Computed values

monoclinic HfO2 in P21/c, Y on Hf's site next to interstitial H, in its lowest form at each charge / HSEsol (remark: not checked against measurements) / relaxation volume (charge +1, Fermi level at the valence band top): 5.3 Å³ / relaxation volume (charge +1, Fermi level at the conduction band bottom): 7.1 Å³
nitrogen on the oxygen site near the interface of a-HfO2 on a-InGaZn4O7, 0.7 Å from interface 2 in a-HfO2, coordinated by 3 Hf / DFT-HSE06 (remark: one site in one model; shallow levels aren't counted; the defect moves or rebonds away from this site; includes a wider rearrangement of the stack; a more oxidized form may be more stable; its depth differs with its charge) / stable charge with the Fermi level at the VBM of amorphous InGaZn4O7: 5 e / stable charge with the Fermi level at the CBM of amorphous InGaZn4O7: -1 e
4H-SiC, substitutional Ir impurity at the Si site, 4H polytype, charge 0, spin 1/2, on the hexagonal site of Si, about Cs symmetry, nucleus: C with 3 Si at 1.86 to 1.90 Å and 1 Ir at 1.99 Å, 1.99 Å from the atom with the most spin, mean of 2 alike / r2SCAN on HSE06 geometries / net spin on the atom (in its Voronoi cell): 0.053 electrons
Q³ α-cristobalite SiO2(101) surface (4.9 SiOH nm⁻²), band of the Si-O stretch of OH bonded to Si (mixed with the bend of OH bonded to Si; motion of the slab's own bonds; the lower in wavenumber of 2 such; one mode per cell) at the reacting site before the step O-MoCl4* + H2O → O-MoCl3(OH)* + HCl (earlier: MoCl5 binds at O-H and loses Cl as HCl), cell covering 1.6 square nanometres / rev-vdW-DF2 / mean length of the stretching bonds: 1.642 Å
RhCl(CO)2 on Si/Rh(211) at an Si precoverage of 3.7 atoms/nm², 1.07 nm² of surface per periodic cell / rev-vdW-DF2 (remark: a bond is so stretched that an adsorbate may be little more than its pieces; a ligand is bound by another atom than usual; an adsorbed state may be short-lived; it may split as it lands) / Rh-Cl bond length within the adsorbate: 2.74 Å
reaction Ru(CH2CHCH2)2(cod)* → Ru(CH2CHCH2)2* + cod* on Ru(0001) precovered with 10.1 H per nm², 1.59 nm² cell, cod: 1,5-cyclooctadiene / harmonic transition-state theory on RPBE//rev-vdW-DF2 (remark: the search may have missed a lower arrangement of the layer; DFT didn't follow the whole path; may be too fast, as any rise to the separated fragments isn't counted; the reactant is unbound in this method, so this means little) / log10 of the forward rate constant in s⁻¹ (200 °C): -6.3 / log10 of the forward rate constant in s⁻¹ (300 °C): -2.7 / log10 of the forward rate constant in s⁻¹ (400 °C): -0.2
the reaction Al(Me-amd)(CH3)* → Al(CH3)* + Me-amd* on Al/Cu-terminated η2-CuAl(001) (axes b < c < a), Me-amd: N,N'-dimethylacetamidinate / harmonic transition-state theory on rev-vdW-DF2 (remark: this method missed its lab check on barriers; the saddle has no imaginary mode on a rigid slab) / log10 of the forward rate constant in s⁻¹ (200 °C): 2.6 / log10 of the forward rate constant in s⁻¹ (300 °C): 4.6 / log10 of the forward rate constant in s⁻¹ (400 °C): 6.0 / log10 of the backward rate constant in s⁻¹ (300 °C, per site at unit coverages): 7.2
the reaction H2O* → OH* + H* on Ir(100) / rev-vdW-DF2 (remark: not checked against measurements) / reaction energy (each species adsorbed separately): -0.44 eV
borosilicate glass (Si30B8O72 model, Si:B = 15:4), reaction Si-O + H2 → Si-H + H-O of one molecule with one Si-O bond, attack on Si bonded to 4 O, cleaving one typical 1.63 Å bond to O that bridges 2 Si at 124° / r2SCAN+rVV10 (remark: the glass is a bond-switching model) / zero-point correction to the energy of the molecule beside the bond before it reacts (relative to the free gas and the empty glass): 0.02 eV / zero-point correction to the transition-state energy (relative to the free gas and the empty glass): 0.13 eV / zero-point correction to the reaction energy (from the free gas and the empty glass): 0.23 eV
atomic F adsorbed on Al/Cu-terminated θ-CuAl2(101) / rev-vdW-DF2 / zero-point energy change on adsorption: 0.04 eV / net Bader charge on the adsorbate: -0.89 e / work function change on adsorption (one adsorbate per 1.41 nm²): 0.20 eV / highest harmonic wavenumber of the adsorbate: 554 cm-1
amorphous Ga-Zn-O with Ga:Zn = 1:5, O atom (bonded to 4 Zn at 1.91 to 2.08 Å), quenched, defect-free, sample ID 6 / r2SCAN with semicore states (remark: such values missed their lab check; a learned potential made the glass; the sign means little, as η is near 1) / quadrupole coupling C_Q of ¹⁷O: 2.35 MHz
amorphous In-Zn oxide (In:Zn = 1:2), O atom (bonded to 3 Zn; 2.81 Å from the defect) at an O vacancy with two H 4.1 and 4.2 Å away (charge 0; as two H on metals; the missing O was bonded to 4 In; the metals nearest to the vacant site are In at 2.3 Å, In at 2.6 Å, In at 2.6 Å, In at 2.8 Å and Zn at 3.0 Å) / DFT-r2SCAN (remark: such values missed their lab check; a learned potential made the glass) / quadrupole coupling C_Q of ¹⁷O: 3.60 MHz / field-gradient asymmetry η: 0.04
hexagonal La2O3 in P-3m1, C on O's site, net spin 0 μB at charge +4 and 1 μB at charge +3, in a metastable form at charge +4 / HISS (remark: one charge is never the lowest (negative U); the host also self-traps holes; such barriers missed their lab check, and real ones can be far lower) / classical capture barrier from the configuration-coordinate curves (hole capture at charge +3): 0.56 eV / Marcus capture barrier (hole capture at charge +3): 0.58 eV
H–Si(100)(2×1) with one Si–H bond per dimer atom, band of the N-C stretch of CH2 bonded to C and N (mixed with the C-C stretch of CH3 bonded to C; the lower in wavenumber of 2 such; one mode per cell) at the reacting site after the step Si-H* + Hf(NEt2)4 → Si-Hf(NEt2)3* + HNEt2, cell covering 1.2 square nanometres / r2SCAN+rVV10 (remark: the product may have lower forms) / mean length of the stretching bonds: 1.460 Å / Cartesian force constant between the bond's two atoms (along the bond): 17.4 eV/Å² / share of the named motion in the band: 34 %
wurtzite AlN in P63mc, substitutional C impurity at the N site next to a substitutional Sc impurity at the Al site, charge 0, spin 1/2, about C3v symmetry, nucleus: Al with 3 N at 1.88 to 1.90 Å and 1 C at 1.95 Å, 1.95 Å from the atom with the most spin, mean of 3 alike / r2SCAN on HSE06 geometries / quadrupole coupling eQVzz/h of ²⁷Al: 3.10 MHz / net spin on the atom (in its Voronoi cell): 0.004 electrons
bare α-Al2O3(0001), C atom (bonded to O and Co, and to O of the surface) of intact adsorbed dicobalt hexacarbonyl tert-butylacetylene, coverage 0.73 per nm² / HSE06 ΔSCF on r2SCAN+rVV10 geometries (remark: its lab check passed, but had no case like this; a bond of the surface opens; less sure, as electrons probably drifted into a level that the hole pulls down) / core-level C 1s binding energy (from the vacuum level of the adsorbate-free surface, calibrated to one measured line): 293.60 eV